Calculated properties

With r2SCAN meta-GGA, we obtain for the MgZn₂P₂ (11-20) surface (#164) (9.8 Å thick film) an ionisation energy of 4.78 eV.
Calculations on the ordered Hg₀.₂Zn₀.₈Te (100) surface (#44) (4.3 Å thick film) with r2SCAN meta-GGA yield an ionisation energy of 5.54 eV.
With r2SCAN+D4, we obtain for a free-standing 2D crystal of antimony selenide an ionisation energy of 5.28 eV.
With HISS+SOC, we obtain for a free-standing 2D crystal of HfZr₂S₃Se₃ (#146) (2-layer-thick film) (remark: doubtful) an ionisation energy of 6.65 eV.
Calculations on the ordered In₀.₈Ga₀.₂P (100) surface (#82) (13.7 Å thick film) with HSE06 hybrid DFT yield an ionisation energy of 4.87 eV.
Calculations on the SrSn₂Se₃ (010) surface (#26) (11.0 Å thick film) with DFT (PBEsol) yield an ionisation energy of 4.41 eV.
With DFT (PBEsol), we obtain for the ordered CuTe₀.₅Se₁.₅ (010) surface (#9) (11.4 Å thick film) an ionisation energy of 4.71 eV.
Calculations on the UTi₂O₆ (110) surface (#12) (6.8 Å thick film) with DFT (PBEsol) yield an ionisation energy of 3.99 eV.
With TPSS, we obtain for a free-standing 2D crystal of Pb₂HgO₂Cl₂ (#12) (layer count 1) an ionisation energy of 6.06 eV.
With r2SCAN meta-GGA, we obtain for the Li₂NiO₃ (010) surface (#12) (4.2 Å thick film) (remark: doubtful) an ionisation energy of 5.67 eV.
Calculations on a free-standing 2D crystal of uranyl fluoride (#166) (4-layer-thick film) with r2SCAN+D3(BJ) yield an ionisation energy of 9.13 eV.
Calculations on the Cs₂AgVS₄ (010) surface (#70) (17.4 Å thick film) with r2SCAN meta-GGA yield an ionisation energy of 4.60 eV.
With HISS, we obtain for a free-standing 2D crystal of SiSSe (#14) (3-layer-thick film) an ionisation energy of 7.24 eV.
Calculations on the Ag₂ZnSiO₄ (100) surface (#82) (7.4 Å thick film) with MS0 yield an ionisation energy of 6.38 eV.
With DFT (PBEsol), we obtain for the Cd₄ZnS₄Te (010) surface (#44) (8.3 Å thick film) an ionisation energy of 5.14 eV.
With r2SCAN meta-GGA, we obtain for the RhAsS (110) surface (#198) (4.1 Å thick film) an ionisation energy of 5.28 eV.